Simulation summary

With r2SCAN+rVV10, we obtain for a neutral N atom on C's site in H-covered diamond(111) (computational cell spanning 0.88 nm^2) (remark: this method missed its lab check; a carrier lies partly on the slab's underside; a state is metallic, and so sensitive to the k-mesh; includes a rearrangement of the surface; may include the trapping of the dopant's carrier) a segregation energy from the eighth atomic layer to the second atomic layer (negative if favourable) of -0.22 eV and a segregation energy from the eighth atomic layer to the third atomic layer (negative if favourable) of -0.59 eV.
Calculations on vapor-phase SiF<sub>2</sub> insertion into a bond of Ta(CH<sub>3</sub>)<sub>3</sub>Cl<sub>2</sub> producing Ta(SiF<sub>2</sub>CH<sub>3</sub>)(CH<sub>3</sub>)<sub>2</sub>Cl<sub>2</sub> with ωB97X-D3(BJ) yield a reaction entropy at 298 K and 1 bar of -163.1 J/(mol K) and a zero-point contribution to the reaction enthalpy of 9.4 kJ/mol.
With RPBE//r2SCAN+rVV10, we obtain for OH-capped Si(111) with 0.9 OH per nm² swapped for Cl (one OH on every top Si before exchange) (in-plane supercell area: 1.15 nm2) (remark: r2SCAN+rVV10 missed its lab check on level shifts) a shift of the vacuum level from the unmodified surface (against the potential deep in the slab) of 0.23 eV.
Calculations on AlMe2(OiPr) adsorbed on aminated monoclinic HfO2(001), with 3.8 bridging NH2 and 3.8 bridging OH per nm² (molecular adsorption, coverage 0.95 nm⁻²) with r2SCAN+rVV10 (remark: not checked against measurements; counts from the monomer, though the vapour can be largely dimers; the surface is metastable, as it has a lower form) yield an adsorption energy (negative if bound) of -2.46 eV.
Calculations on a single Zn atom adsorbed on TiN(111) with a complete O overlayer at the bulk-continuation N sites with RPBE (remark: the same calculation in r2SCAN+rVV10 missed its lab check on metal adatoms; an idealized termination) yield an adsorption energy from the free atom (negative if bound) of -0.014 eV.
With RPBE ΔSCF on r2SCAN+rVV10 geometries, we obtain for a C atom (bonded to 3 H and Si; one of 3 alike) of intact adsorbed SiMe3Cl on clean (100) surface of copper (θ = 0.99 nm⁻²) (remark: not checked against measurements; the hole is probably overscreened in this small cell) a core-level C 1s binding-energy shift (relative to C bonded to 3 H and Si in gaseous SiMe3Cl, after adding the adsorbate-free surface's work function) of -1.12 eV.
With HSE06-D3(BJ)//r2SCAN+rVV10, we obtain for a neutral Zn atom on In's site in clean InP(111)A-(2×2) surface (1.80 nm² simulation cell) (remark: r2SCAN+rVV10 missed its lab check; a carrier lies partly on the slab's underside; its electronic state is in doubt) a segregation energy from the fifth atomic layer to the top atomic layer (negative if favourable) of -0.24 eV and a segregation energy from the fifth atomic layer to the third atomic layer (negative if favourable) of -0.03 eV.
Calculations on the reaction AlH2F* → AlH2* + F* on Al-terminated D023-ZrAl3(110) with r2SCAN+rVV10//rev-vdW-DF2 (remark: the same calculation in rev-vdW-DF2 missed its lab check) yield an activation barrier from the adsorbed reactant of 0.60 eV and an energy of the transition state relative to the gas-phase reactant of -1.72 eV.